First-principles data

Cu1 O1 S1 Sb1 [P4/nmm] / r2SCAN / conduction-band density-of-states effective mass 0.32 m₀ / conduction-band effective DOS at 300 K 4.5e+18 per cm³ / CB1–CB2 separation 0.12 eV / effective mass (holes) 0.59 m₀ / hole DOS effective mass 2.3 m₀ / 300 K effective density of valence-band states NV 8.8e+19 per cm³
Na6PbI8 [Fm-3m] / r2SCAN+rVV10 / conduction-band density-of-states effective mass 1.4 m₀ / conduction-band effective DOS at 300 K 4.2e+19 per cm³ / CB1–CB2 separation 0.56 eV / effective mass (holes) 1.8 m₀ / hole DOS effective mass 6.5 m₀ / 300 K effective density of valence-band states NV 4.2e+20 per cm³
Cu2 O8 Sr5 [I4/mmm] / r2SCAN / conduction-band density-of-states effective mass 1.0 m₀ / conduction-band effective DOS at 300 K 2.5e+19 per cm³ / CB1–CB2 separation 1.03 eV / effective mass (holes) 1.4 m₀ / hole DOS effective mass 2.0 m₀ / 300 K effective density of valence-band states NV 7e+19 per cm³
H12 N8 Ni1 O6 [P-3c1] / r2SCAN+rVV10 / conduction-band density-of-states effective mass 9.3 m₀ / conduction-band effective DOS at 300 K 7.1e+20 per cm³ / separation between the lowest conduction band and the next one of the same spin 0.00 eV / effective mass (holes) 50 m₀ / hole DOS effective mass 27 m₀ / 300 K effective density of valence-band states NV 3.5e+21 per cm³
Fr2TlAlH6 [Fm-3m] / r2SCAN / conduction-band density-of-states effective mass 1.6 m₀ / conduction-band effective DOS at 300 K 5.3e+19 per cm³ / CB1–CB2 separation 1.97 eV / effective mass (holes) 0.43 m₀ / hole DOS effective mass 1.3 m₀ / 300 K effective density of valence-band states NV 3.7e+19 per cm³
C12H16N6Zn [Fddd] / r2SCAN+rVV10 / conduction-band density-of-states effective mass 6.7 m₀ / conduction-band effective DOS at 300 K 4.3e+20 per cm³ / CB1–CB2 separation 0.00 eV / effective mass (holes) 11 m₀ / hole DOS effective mass 8.5 m₀ / 300 K effective density of valence-band states NV 6.3e+20 per cm³
Ba5Y8Ni4O21 [I4/m] / r2SCAN+U / conduction-band density-of-states effective mass 1.6 m₀ / conduction-band effective DOS at 300 K 5e+19 per cm³ / separation between the lowest conduction band and the next one of the same spin 0.27 eV / energy of the opposite-spin conduction band minimum above the CBM 0.26 eV / effective mass (holes) 2.6 m₀ / hole DOS effective mass 3.1 m₀
Cl2 F4 Tl2 W1 [C2/m] / r2SCAN+U / conduction-band density-of-states effective mass 12 m₀ / conduction-band effective DOS at 300 K 1e+21 per cm³ / separation between the lowest conduction band and the next one of the same spin 0.60 eV / effective mass (holes) 4.6 m₀ / hole DOS effective mass 6.3 m₀ / 300 K effective density of valence-band states NV 4e+20 per cm³
Fr4 O4 Ru1 [I4/m] / r2SCAN+rVV10 / conduction-band density-of-states effective mass 12 m₀ / conduction-band effective DOS at 300 K 1e+21 per cm³ / separation between the lowest conduction band and the next one of the same spin 0.67 eV / effective mass (holes) 14 m₀ / hole DOS effective mass 12 m₀ / 300 K effective density of valence-band states NV 1.1e+21 per cm³
F8 Na2 Rb1 Sn1 [P2/m] / r2SCAN / conduction-band density-of-states effective mass 13 m₀ / conduction-band effective DOS at 300 K 1.2e+21 per cm³ / separation between the lowest conduction band and the next one of the same spin 3.73 eV / hole DOS effective mass 22 m₀ / 300 K effective density of valence-band states NV 2.6e+21 per cm³ / energy separation to the next valence band of the same spin 0.13 eV
Ce1 F8 Na2 Y1 [I-4m2] / r2SCAN+U / conduction-band density-of-states effective mass 25 m₀ / conduction-band effective DOS at 300 K 3.2e+21 per cm³ / separation between the lowest conduction band and the next one of the same spin 0.01 eV / energy of the opposite-spin conduction band minimum above the CBM 0.87 eV / hole DOS effective mass 32 m₀ / 300 K effective density of valence-band states NV 4.4e+21 per cm³
Ba2PaIrO6 [Fm-3m] / r2SCAN / conduction-band density-of-states effective mass 41 m₀ / conduction-band effective DOS at 300 K 6.6e+21 per cm³ / CB1–CB2 separation 0.50 eV / effective mass (holes) 1.3 m₀ / hole DOS effective mass 8.3 m₀ / 300 K effective density of valence-band states NV 6.1e+20 per cm³